Crystal	Symmetry	Case	Theory	Substitution energy [eV]
Ti₂Ir₃Rh₃	P-6m2	vanadium dopant on a titanium site (site 2 of 2), substituted fraction x = 1/6	PBEsol	0.80